First-principles data

Compound	Space group	Theory	Remark	Result
C₈H₁₆Au₂N₈Ni	No. 12	r²SCAN+rVV10	-	band gap pressure coefficient -312 meV/GPa; calculated band gap volume deformation potential 3.71 eV; calculated V(∂E_g^dir/∂V) 3.71 eV; d(log moment)/d(log volume) 0.02; bulk modulus 11.9 GPa
BaNd2CoO5	Immm	r²SCAN+U	4f levels left out; 4f moments left out	band gap pressure coefficient -35.0 meV/GPa; calculated band gap volume deformation potential 4.53 eV; calculated V(∂E_g^dir/∂V) 4.53 eV; d(log moment)/d(log volume) 0.05; bulk modulus 130 GPa
YbI2	P-3m1	r²SCAN+rVV10	-	band gap pressure coefficient -130 meV/GPa; calculated band gap volume deformation potential 1.91 eV; calculated V(∂E_g^dir/∂V) 1.82 eV; bulk modulus 14.7 GPa
C₈H₈N₂O₃	No. 2	r²SCAN+rVV10	-	band gap pressure coefficient -151 meV/GPa; calculated band gap volume deformation potential 2.02 eV; calculated V(∂E_g^dir/∂V) 1.55 eV; bulk modulus 13.4 GPa
C5H8BrCuF2NO2	P21/m	r²SCAN+rVV10	-	band gap pressure coefficient 29.0 meV/GPa; calculated band gap volume deformation potential -0.68 eV; calculated V(∂E_g^dir/∂V) -0.78 eV; d(log moment)/d(log volume) -0.05; bulk modulus 23.5 GPa
hexagonal K₃Bi	No. 194	r²SCAN+rVV10	-	band gap pressure coefficient 109 meV/GPa; calculated band gap volume deformation potential -1.37 eV; calculated V(∂E_g^dir/∂V) -1.55 eV; bulk modulus 12.5 GPa
Rb₃Cd₂Cl₇	No. 139	r²SCAN+rVV10	-	band gap pressure coefficient 49.2 meV/GPa; calculated band gap volume deformation potential -1.41 eV; calculated V(∂E_g^dir/∂V) -3.30 eV; bulk modulus 28.6 GPa
CaYCuTe₂Se	No. 63	r²SCAN+rVV10	-	band gap pressure coefficient -39.9 meV/GPa; calculated band gap volume deformation potential 2.08 eV; calculated V(∂E_g^dir/∂V) 1.50 eV; bulk modulus 52.3 GPa